Computed values

r²SCAN run on CoNi₃Pd (Cm) finished: volume = 11.6 Å³/atom
r²SCAN run on S₂SeY₂ (Immm), P_{S}, 1 in 14 finished: lattice constant a = 4.050 Å, lattice constant b = 5.404 Å, lattice constant c = 12.66 Å, mean distance from the doped site to its 4 nearest neighbours = 2.784 Å, change in volume per atom = 0.163 %
r²SCAN run on AlCoCu₂ (R3m), (112̄0) face, 6.5 Å film finished: net moment = 0.42 μB/atom
vdW-DF3-opt1 run on orthorhombic perovskite lanthanum gallate, Al_{Ga}, 1 in 8 finished: computed widest gap near the Fermi level = 3.732 eV, computed gap between filled and empty levels = 3.732 eV; vs experiment: undoped LaGaO3 (orthorhombic perovskite, Pnma): band gap = 4.4 eV